crystal	case	method	remark	O K-edge onset energy (σ = 0.25 Mb) [eV]	O K-edge XAS centroid (528–548 eV) [eV]	location of the 1st of 4 maxima in the O K-edge absorption cross-section [eV]	energy position of oxygen K-edge XANES peak 2 of 4 [eV]	O K-edge absorption peak energy (3rd of 4 peaks) [eV]	location of the 4th of 4 maxima in the O K-edge absorption cross-section [eV]
amorphous In-Zn-O with In:Zn = 1:1	O atom (neighbours Zn at 1.90 Å (which has 4 O), Zn at 1.91 Å (4 O), Zn at 1.94 Å (4 O), Zn at 2.36 Å (5 O)), non-defective cell, melt-quench realization 5, spectrum broadened by 1 eV, photon energies calibrated using the experimental ZnO peak	LAK with a full core hole on r2SCAN geometries	such values missed their lab check; a learned potential made the glass	531.88	538.65	534.6	538.3	541.3	544.7